First-principles data

CsRbMg2Br3I3 in #187 by PET-OMat-S (machine-learned potential) (remark: doubtful: the cell and its end members may not have kept one structure) -> energy of mixing from Cs2Mg2Br3I3 and Rb2Mg2Br3I3 in the P-6m2 structure 1.034 meV/atom